Simulation summary

BTaC2 (space group R3m)
functional: HSEsol+SOC
calculated band gap: 0.42 eV

Ga2AlSb3 (space group P3m1)
functional: RPBE
volume: 31.3 Å³ per atom

Sn6SiC5 (space group Cm), external pressure of 6 GPa
functional: r²SCAN
lattice constant a: 13.55 Å
lattice constant b: 3.125 Å
lattice constant c: 10.74 Å
density: 6.765 g/cm³
mean distance to the nearest neighbour: 1.995 Å
shortest distance from Sn to its first shell of neighbours: 2.100 Å

ScGaN2 (space group R-3m)
functional: MACE-MPA-0+D3(BJ) (machine-learned potential)
energy of formation: -1.15 eV per atom

HgCdOSe (space group P3m1)
functional: GGA-PBEsol
energy of formation: -0.42 eV per atom

Sn2GeSeTe2 (space group P-3m1)
functional: GGA-PBEsol
lowest optical phonon at the zone centre (negative if imaginary): -39.89 cm⁻¹

MgHfSi2O7 (space group C2), (010) biaxial strain, ε = +1.2%
functional: GGA-PBE
lattice constant a: 6.658 Å
lattice constant b: 8.425 Å
lattice constant c: 4.818 Å
density: 4.692 g/cm³
mean distance to the nearest neighbour: 1.722 Å
shortest distance from Hf to its first shell of neighbours: 2.046 Å

ZrTiSi2 (space group P2_1/m)
functional: GGA-PBE
volume: 16.5 Å³ per atom

BaSnS2 (space group P2_1/c)
functional: HSE06@PBE
calculated smallest direct gap: 2.406 eV
measured: band gap = 2.4 eV (monoclinic)

Tl3AsSe2S (space group Cm)
functional: rSCAN
volume: 29.4 Å³ per atom

Cu2NiTi3S8 (space group R-3m), -1.6% biaxial strain in the (0001) plane
functional: GGA-PBE
net moment: 0.10 μB per atom

Ta2WN3 (space group P-6), -2.25% uniaxial strain along [0001]
functional: GGA-PBE
density of states within about 0.2 eV of the Fermi level: 0.361 states/eV per atom
energy relative to the unstrained cell: 9.125 meV/atom
uniaxial stress, positive in tension: -11.56 GPa

Hg3ZnCdSeTe4 (space group Cm), (010) biaxial strain, ε = +2.4%
functional: PET-MAD-S 1.6 (machine-learned potential)
volume: 33.6 Å³ per atom

Fe2Pd3Ag3 (space group P4mm)
functional: EAM (force field)
remark: without LO-TO splitting
top optical phonon: 216 cm⁻¹

TaSnSe2S2, sheet
functional: GGA-PBE
remark: doubtful: it includes the strain energy of another functional's geometry
energy of formation: -0.61 eV per atom

Zr2CN (space group Fmmm)
functional: GGA-PBEsol
volume: 12.3 Å³ per atom